[DFT-r2SCAN] GdIr₃B₂ in No. 191 (remark: metallic, and in good metals electrons carry most of the heat): Wiedemann–Franz estimate of the electron thermal conductivity in PBEsol at 300 K = 17 W/m·K, bulk-to-shear modulus ratio = 1.84, longitudinal speed of sound = 5.39 km/s, S-wave velocity V_S = 3.02 km/s, mean sound velocity v_m = 3.36 km/s, T_Debye = 422 K, κ_L,min = 1.1 W/m·K